Computed values

Ba4Ta4O11 (space group P4/mmm), (001) surface / DFT-r2SCAN / WF 1.78 eV
Mg$_{3}$NbRh$_{4}$ (space group #47) / DFT-r2SCAN / calculated VBM–CBM gap 0.00 eV